r²SCAN+U predicts that Li<sub>2</sub>Fe<sub>3</sub>TeO<sub>8</sub> in C2/m has a calculated band gap of 0.8 eV.
r²SCAN+rVV10 gives CsMgPdF<sub>5</sub> in Imma a calculated band gap of 1.1 eV.
r2SCAN meta-GGA gives NaMn<sub>2</sub>As<sub>2</sub> in P4mm a calculated band gap of 0.0 eV.
HSE06 hybrid DFT predicts that RbAgBi2Se4 in R3m has a calculated band gap of 0.6 eV.